compound & symmetry & case & functional & remark & result \\
\hline
AlBP₂ & No. 160 & - & r2SCAN meta-GGA & - & unit cell dimension a 3.525 Å; lattice constant c 17.83 Å; calculated density 2.589 g/cm^3; average nearest-neighbor distance 2.083 Å; distance from boron to the closest atom in its first coordination shell 1.972 Å; distance from boron to the furthest atom in its first coordination sphere 2.127 Å \\
CaCsBN₂ & No. 119 & - & r2SCAN meta-GGA & - & computed energy gap 0.78 eV \\
Bi₂Sr₂O₇ & No. 74 & +1% biaxial strain in the (010) plane, other dimensions held & DFT (PBEsol) & without LO-TO splitting & highest phonon wavenumber at q = 0 (without LO–TO splitting) 636 cm⁻¹ \\
Cd₂AgCuBa₂S₅ & No. 8 & +2.25% biaxial strain in the (001) plane & HSE06 hybrid DFT & - & lowest q = 0 optical phonon frequency ν_opt (minus sign if imaginary) 37.88 cm⁻¹ \\
InAgAuPd & No. 119 & -2.4% biaxial strain in the (100) plane & r2SCAN meta-GGA & - & DOS within ~0.2 eV of EF 0.338 states/eV per atom; Fermi-surface average of vF 10.67 10⁵ m/s; E_strained − E_unstrained 6.854 meV atom⁻¹; ⟨σ∥⟩ (tension positive) -3.046 GPa \\
Ru₆Zr₂HfSc₃ & No. 71 & - & vdW-DF2 & - & DOS within ~0.4 eV of EF 0.558 states/eV per atom; alloy formation enthalpy from the Fm-3m parent compounds ScZrRu₂ and ScHfRu₂ 0.099 meV atom⁻¹ \\
InZnAgTa & No. 99 & on the lattice of ZrAgZnIn & HSE06 hybrid DFT & - & DOS within ~0.2 eV of EF 0.316 states/eV per atom; Fermi-surface average of vF 5.685 10⁵ m/s \\
Mg₂Cu₃Ni & No. 164 & on the lattice of NiCu3Al2 & MS2 & - & DOS within ~0.2 eV of EF 0.486 states/eV per atom \\